[DFT (PBEsol)] ordered Ge0.875Sn0.125 (Cm): lattice parameter a = 15.17 Å, b = 4.083 Å, c lattice constant = 7.068 Å, volumetric mass density = 5.371 g cm⁻³, average nearest-neighbor distance = 2.480 Å, angle between the a and c axes of the conventional cell = 117.7 degrees
[DFT (PBE)] Li2BiNbO6 (R-3), at 2 GPa: lattice parameter a = 5.238 Å, c lattice constant = 14.38 Å, volumetric mass density = 6.006 g cm⁻³, average nearest-neighbor distance = 1.970 Å